Computed values

Crystal  Space group  Case  Functional  Result
Ta4TiAl3  Fmmm  -  GGA-PBEsol  DOS near EF (about ±0.2 eV) 0.868 states/eV per atom
V8Cd  I4/mmm  -  GGA-PBEsol  DOS near EF (about ±0.2 eV) 1.298 states/eV per atom
Pd2Cu2Ag3  Cm  +3% equibiaxial strain in (010), other strain components zero  LDA  DOS near EF (about ±0.2 eV) 0.313 states/eV per atom
FeAlSi2  Cmcm  +3% uniaxial strain along [001]  r²SCAN  DOS near EF (about ±0.2 eV) 0.338 states/eV per atom; strain energy per atom 8.519 meV atom⁻¹; stress along the uniaxial loading direction (positive for tension) 7.240 GPa
beta-zirconium monosilicide  -  -  LDA  DOS near EF (about ±0.2 eV) 0.262 states/eV per atom; average band velocity magnitude at EF 5.005 10⁵ m/s
Ti2ZrSe2Te4  P3m1  -  GGA-PBEsol  DOS near EF (about ±0.2 eV) 0.660 states/eV per atom
Sr2PtAg  R3m  -  rMS-RPBEl  DOS near EF (about ±0.2 eV) 0.639 states/eV per atom
Ag7Cu3  C2/m  under an applied pressure of 12 GPa  r²SCAN+D3(BJ)-ATM  DOS near EF (about ±0.2 eV) 0.241 states/eV per atom
V5Mn4Cu  P4/mmm  under an applied pressure of 9 GPa  HSE  DOS near EF (about ±0.2 eV) 0.279 states/eV per atom
Ca2FePtO6  R-3  -  r²SCAN  DOS near EF (about ±0.2 eV) 0.482 states/eV per atom; spin polarisation in the vicinity of the Fermi level 59.22 %; largest on-site spin moment 3.594 μB
dicalcium cuprate  Immm  under an applied pressure of 15 GPa  PBEsol+U  DOS near EF (about ±0.2 eV) 0.110 states/eV per atom
Ta5Al2C3  R-3m  -  GGA-PBEsol  DOS near EF (about ±0.2 eV) 0.202 states/eV per atom
Au5Ag4Sb  P3m1  -  HSE  DOS near EF (about ±0.2 eV) 0.219 states/eV per atom
Ca2Au2AsSb  P3m1  +2% biaxial strain in the (0001) plane  MN15-L  DOS near EF (about ±0.2 eV) 0.085 states/eV per atom
MoNi4  I4/m  uniaxial strain ∥ [110]: -0.75%  GGA-PBEsol  DOS near EF (about ±0.2 eV) 1.029 states/eV per atom; strain energy per atom 0.528 meV atom⁻¹; stress along the uniaxial loading direction (positive for tension) -1.751 GPa
CaCuSb2  P4/nmm  -  HSE  DOS near EF (about ±0.2 eV) 0.347 states/eV per atom
WSn2S5Se  P3m1  -  vdW-DF3-opt2  DOS near EF (about ±0.2 eV) 0.187 states/eV per atom
metallic rhodium  Cmcm  -  r²SCAN  DOS near EF (about ±0.2 eV) 1.629 states/eV per atom; energy relative to fcc 105.2 meV atom⁻¹
InBNSb  P3m1  -  WC  DOS near EF (about ±0.2 eV) 0.211 states/eV per atom
ZrSnSe2Te2  P2/m  -  r²SCAN+D3(BJ)  DOS near EF (about ±0.2 eV) 0.300 states/eV per atom; Hill shear modulus 12.46 GPa; Hill Young's modulus EH 32.44 GPa; isotropic Poisson ratio (VRH) 0.302
LiZrPd2  P63/mmc  -  GGA-PBEsol  DOS near EF (about ±0.2 eV) 0.497 states/eV per atom; Hill shear modulus 44.48 GPa; Hill Young's modulus EH 119.2 GPa; c11 168.5 GPa; c12 92.43 GPa; c13 92.87 GPa
MoCu5  P-62m  -  GGA-PBEsol  DOS near EF (about ±0.2 eV) 0.526 states/eV per atom; Hill shear modulus 63.35 GPa; Hill Young's modulus EH 170.7 GPa; c11 288.6 GPa; c12 171.2 GPa; c13 111.0 GPa
tetragonal yttrium dicarbide  I4/mmm  shear strain of +3.6% between the [100] and [001] directions  MN15-L  DOS near EF (about ±0.2 eV) 0.246 states/eV per atom; average band velocity magnitude at EF 9.600 10⁵ m/s
Hf4Al3  P6/mmm  -  r²SCAN  DOS near EF (about ±0.2 eV) 0.357 states/eV per atom